Computed values

At the DFT-HSE06 level, AlFeMn<sub>2</sub> in P4/mmm (remark: doubtful: it relaxed to a cell whose proportions differ from the given one's by over 8%) shows a transverse speed of sound in a polycrystal of 3.525 km/s and an elastic Debye temperature of 469.7 K.

At the DFT-PBEsol level, GaTi<sub>2</sub>LaC in P4/mmm shows a transverse speed of sound in a polycrystal of 2.907 km/s and an elastic Debye temperature of 367.0 K.

According to DFT-PBEsol, Al<sub>6</sub>Mn<sub>3</sub>V<sub>2</sub>Nb in Imm2 has a transverse speed of sound in a polycrystal of 3.341 km/s and an elastic Debye temperature of 474.6 K.

According to Stillinger-Weber (force field), Hg<sub>3</sub>CdSSe<sub>2</sub>Te in Cm has a transverse speed of sound in a polycrystal of 1.675 km/s and an elastic Debye temperature of 182.8 K.

According to DFT-PBEsol, ZnAgCuSiTe<sub>4</sub> in I-4 has a transverse speed of sound in a polycrystal of 1.900 km/s and an elastic Debye temperature of 210.2 K.

At the DFT-PBEsol level, Li<sub>2</sub>GeSe<sub>3</sub> in Cc shows a transverse speed of sound in a polycrystal of 1.694 km/s and an elastic Debye temperature of 198.2 K.

At the PET-MAD-S 1.6 (machine-learned potential) level, WMo<sub>5</sub>Nb<sub>6</sub> in Imm2 shows a transverse speed of sound in a polycrystal of 2.243 km/s and an elastic Debye temperature of 293.0 K.

At the PET-OMat-S (machine-learned potential) level, V<sub>4</sub>ZrHf<sub>3</sub>Ge<sub>4</sub> in I4mm shows a transverse speed of sound in a polycrystal of 2.498 km/s and an elastic Debye temperature of 326.1 K.